Computed values

Formula; Space group; Method; Formation energy from the elements [eV/atom]
tetragonal As₂GdPa; P4/mmm, #123; r2SCAN; -1.47
Ge4TeSe3; P3m1; r²SCAN+D4; -0.18
orthorhombic BeCaN₃P; Pna2₁, #33; r2SCAN; -1.22
orthorhombic Na₂PtSe₂; Cmc2₁, #36; rev-vdW-DF2; -0.80